Simulation summary

Formula  Symmetry  Theory  K–neighbour distance averaged over the 6 closest atoms [Å]
orthorhombic ordered Cs0.75K0.25ScTe2  Imm2  r²SCAN  3.627